SevenNet-l3i5 (machine-learned potential) predicts that Al3PAsSb (space group P3m1) has a lowest optical phonon at the zone centre (negative if imaginary) of 58.35 cm⁻¹.